With binary-encounter-Bethe (BEB) theory on Hartree-Fock orbitals with an ωB97M-V threshold, we obtain for gaseous Al(OH)2 (name: dihydroxoaluminium) (remark: not checked against measurements) a Maxwell-averaged electron ionisation rate coefficient ⟨σv⟩ at Te = 2 eV of 3.1e-16 m³/s, a Maxwell-averaged electron ionisation rate coefficient ⟨σv⟩ at Te = 3 eV of 1.8e-15 m³/s, a Maxwell-averaged electron ionisation rate coefficient ⟨σv⟩ at Te = 5 eV of 9.6e-15 m³/s and a Maxwell-averaged electron ionisation rate coefficient ⟨σv⟩ at Te = 10 eV of 4.5e-14 m³/s. With r2SCAN, we obtain for Br on O's site in α-Al2O3 in R-3c (net spin 2 μB at charge +3 and 1 μB at charge +2) (remark: one charge is never the lowest (negative U); the spin is unsure; one charge would lose its carrier to a band; this method missed its lab check) a trap level Et − Ev (+3/+2) of -0.03 eV and a trap depth Ec − Et (+3/+2) of 7.18 eV. With r2SCAN-D4//PBE0-D3(BJ), we obtain for the gas-phase reaction SiCl3CH3 → SiCl2CH2 + HCl a reaction enthalpy at 298 K of 343.3 kJ mol⁻¹. Calculations on Rh on a lattice site (RhGe) in Ge with r2SCAN with HSE06 band edges (remark: a further charge may be stable; this method missed its lab check) yield a minimum stable charge state of -1 e. With PBE0-D3(BJ), we obtain for gaseous SiCl3I a μD of 0.47 D, an energy of the highest occupied molecular orbital (HOMO) of -8.28 eV, a calculated HOMO–LUMO energy gap of 6.70 eV, a zero-point correction of 17.1 kJ mol⁻¹ and a standard absolute entropy, 298 K of 363 J/(mol K). Calculations on an O atom (bonded to 1 In, 1 Ga and 2 Zn; 2.84 Å from the defect) at an O vacancy (charge 0; the missing O was bonded to 3 In and 1 Ga; nearest metals In at 2.2 Å, Ga at 2.2 Å, In at 2.4 Å, In at 2.8 Å and In at 3.0 Å) in reduced-density amorphous InGaZnO₄ (ρ = 5.53 g cm⁻³) with LAK on r2SCAN geometries (remark: such values missed their lab check; a learned potential made the glass) yield a ¹⁷O quadrupolar coupling constant C_Q of 2.23 MHz. With r2SCAN+rVV10, we obtain for the reaction Si-O + HF → Si-F + H-O of one molecule with one Si-O bond in carbon-doped oxide (SiCOH) with one CH3 for every three Si (amorphous Si₃₀C₁₀O₅₅H₃₀ model) (activated complex for one scissile bond (1.63 Å, chosen for a low TS), attacked Si center bound to 4 O, leaving-group O to 2 Si at 127° to the scissile bond) (remark: the glass is a bond-switching model) a net charge on the attacked Si by Bader partitioning of 3.27 e, a Bader charge on the leaving O atom of -1.57 e, a q_Bader(F of the molecule) of -0.80 e and a partial charge (Bader) on the transferred H of 0.69 e. Calculations on surface-bound NO on the (111) facet of molybdenum (cell cross-section 1.2 nm^2) with rev-vdW-DF2 (remark: the surface itself rearranges) yield a mean energy of adsorption per adsorbed species at 15.8 nm⁻² (more negative = stronger binding, zero = unbound) of -2.63 eV. Calculations on the aqueous cleavage of the Si-O bond of Si(CH2SiH3)(OH)2-OSiH3 (a cluster model of a low-k film or a silane's monolayer) by HF2⁻ (associative pathway, 3 additional explicit waters, etchant concentration 1 mol/L) with PBE0-D3(BJ)/SMD//B3LYP-D4 (remark: this method missed its lab check; the change with temperature is unreliable; a lower path may exist) yield a log10 k (Eyring, per bond, k in s⁻¹, 80 °C, 1 M etchant) of -0.4. Calculations on TiO₂ in the rutile structure with Be on 1 of the Ti sites and 1 O site left vacant in 12 formula units (most stable of the configurations tested, unstressed, P1 space group) with r2SCAN+rVV10 (remark: not checked against measurements) yield a normalized projection of the VBM onto O atoms of 0.97, a normalized projection of the CBM onto Ti atoms of 0.95 and a normalized projection of the CBM onto O atoms of 0.05. Calculations on the gas-phase reaction SiF3(acac) → SiF2(acac) + F (acac: acetylacetonato) with PBE0-D3(BJ) yield a BDE_298 of 472.2 kJ mol⁻¹ and a reaction entropy change at 298 K, 1 bar of 133 J/(mol K). Calculations on interstitial O in monoclinic HfO2 in P21/c (net spin 1 μB at charge +1 and 0 μB at charge 0) with HSE06 (remark: from an extrapolated curve; such values missed their lab check) yield a Franck–Condon energy EFC in final charge state +1, from the ground-state geometry of initial charge state 0 of 1.27 eV. With HSE06 on r2SCAN geometries, we obtain for an O atom (bonded to 1 In, 1 Ga and 1 Zn; to 2 In, 1 Ga and 1 Zn without the defect; 1.54 Å from the defect) at interstitial H (charge +1; as a hydroxyl; nearest metals In at 2.3 Å, In at 2.6 Å, In at 2.7 Å, In at 2.7 Å and Ga at 3.0 Å) in a-InGaZnO (In:Ga:Zn = 2:2:1) (remark: such values missed their lab check; a learned potential made the glass; includes a lasting rearrangement of the glass) a ¹⁷O quadrupolar coupling constant C_Q of -3.58 MHz. With transition-state theory on r2SCAN+rVV10, we obtain for the reaction Hf(NMe2)4 → C8H23HfN4* + H* (by C-H scission; Hf(NMe2)4 = tetrakis(dimethylamido)hafnium) at a full inhibitor layer of ethanethiol (bound by EtSH → C2H5S* + ½ H2; 6.3 per nm²) on bare Ru(0001) surface (supercell area 1.57 nm², p_gas = 10 Pa) (remark: not checked against measurements; a product has no bond to the surface, and might desorb; assumes that the H is carried off; with estimated vibrations) a log10 of the net rate per site in s⁻¹ at 150 °C, ignoring competing reactions of -30.7, a log10 of the net rate per site in s⁻¹ at 250 °C, ignoring competing reactions of -26.1 and a log10 of the net rate per site in s⁻¹ at 350 °C, ignoring competing reactions of -23.0. Calculations on a surface Cu atom (bonded to 9 Cu, and to O of the adsorbate; 0.1 Å above the adsorbate-free surface's top heavy atom) beside reacted SOCl2 (split into OS (on Cu) and 2 × Cl (on Cu)) on pristine Cu(111) (surface coverage 1.14 nm⁻²) with PBEsol ΔSCF on r2SCAN+rVV10 geometries (remark: other products may be lower) yield a Cu 2p3/2 binding energy (referenced to the Fermi level, calibrated to one measured line) of 932.52 eV and a Cu 2p3/2 chemical shift referenced to the substrate's own Cu 2p3/2 line of -0.29 eV. With PBEsol, we obtain for the band of the umbrella of SiH3 bonded to Si (one mode per cell) at the reacting site after the step Si2H6(g) → Si2H5* + H* (at the two atoms of one dimer (bare Si and bare Ge)) on (001) face of silicon (2×1 structure, rest of the surface covered with H) (supercell cross-section 2.4 nm²) (remark: not checked against measurements; the product may have lower forms) an IR intensity per cell with the field normal to the surface of 3.4 km/mol.